r²SCAN run on antiperovskite Rb3AuO in Pm-3m, no. 221 finished: density = 4.67 g/cm³, energy above competing phases = 12 meV/atom, cohesive energy = 2.45 eV/atom